First-principles data

| crystal | space group | case | theory | remark | result |
|---|---|---|---|---|---|
| MnFe3 | P4/mmm | (110) surface, 7.8 Å film | WC | - | magnetic moment 2.0 μB/atom |
| monoclinic K₂SCl₆ | C2/m, #12 | - | PBEsol | - | shear modulus (Hill average) 8.85 GPa; Young's modulus (Hill average) 22.46 GPa; Poisson's ratio (Hill average) 0.269; longitudinal speed of sound in a polycrystal 3.423 km/s; transverse speed of sound in a polycrystal 1.923 km/s |
| Ag2In3 | C2/m | (100) surface, 13.5 Å film | r2SCAN | - | surface energy 0.4 J/m2 |
| LiAlSi2O6 | C222 | - | HSE06 | - | calculated widest gap near the Fermi level 6.850 eV; calculated gap between filled and empty levels 6.850 eV |
| orthorhombic BaSr₃Pd(110) slab | Cmc2₁, #36 | 7.4 Å film | r2SCAN | doubtful: it includes the strain energy of another functional's geometry | surface energy 0.5 J/m2 |
| monoclinic AsSe₂ | C2/m, #12 | two-dimensional (2D) nanosheet, 2 layers | r2SCAN+D3(BJ) | doubtful | electron affinity 4.1 eV |
| tetragonal Zr₂Pd₂AlSb(110) slab | I-42d, #122 | 11.0 Å film | LDA | - | work function 4.1 eV |
| Pb7S3Se4 | Cm | - | LAK | - | calculated widest gap near the Fermi level 1.012 eV; calculated gap between filled and empty levels 1.012 eV |